First-principles data

Compound  System  Theory  Remark  C 1s binding energy shift relative to C bonded to 3 H and Al in gas-phase trimethylaluminum [eV]  C 1s XPS binding energy shift due to initial-state effects, relative to C attached to 3 H and Al in trimethylaluminum (TMA) vapor [eV]  Final-state (screening) part of the C 1s shift (relative to C bonded to 3 H and Al in gaseous AlMe3) [eV]
dried amorphous SiO2, with strained, exposed Si and 1.4 free OH per nm²  C atom (bonded to 3 H and Al; one of 2 alike) of intact adsorbed AlMe3, coverage 0.69 per nm²  r²SCAN ΔSCF on r²SCAN+rVV10 geometries  not checked against measurements; one small patch, and a learned potential made the glass; the surface is metastable, as it has a lower form; partly dissociated, with a bond stretched by over 18%; at best metastable, as a reacted form is lower  0.21  0.85  -0.64